Simulation summary

HSE06 predicts that a Ti_Bi (q = 0) center (site 2 of 2) in MgBi2TiO6 (R3, #146) (30-atom cell) has a calculated widest gap near the Fermi level of 2.211 eV, a calculated gap between filled and empty levels of 1.008 eV, a net spin moment of the cell of 1 μB and a largest spin moment on one atom of 0.627 μB.